When Cd2ICl (P3m1) is calculated with r2SCAN+rVV10, the net magnetic moment μ is 0.0 Bohr magnetons per atom.

We ran r2SCAN+rVV10 on Ra2BiTe (C2/m) and found that its net magnetic moment μ is 0.0 Bohr magnetons per atom.

When As3PO2S4 (P-1) is calculated with r2SCAN+D4, the net magnetic moment μ is 0.0 Bohr magnetons per atom.

When Gd2Mn2I (Cmcm) is calculated with r2SCAN+rVV10, the net magnetic moment μ is 0.0 Bohr magnetons per atom.

When Tl2GeSe3 (P-1) is calculated with HSEsol, the net magnetic moment μ is 0.0 Bohr magnetons per atom.

When MnCr2CN2 (P3m1) is calculated with GGA-PBE, the net magnetic moment μ is 0.0 Bohr magnetons per atom.

When Ba2NiNbO6 (R-3m) is calculated with PBE+U (remark: the magnetic order is undecided), the net magnetic moment μ is 0.0 Bohr magnetons per atom.

When Mn9Al (P21) is calculated with r2SCAN meta-GGA, the net magnetic moment μ is 0.4 Bohr magnetons per atom.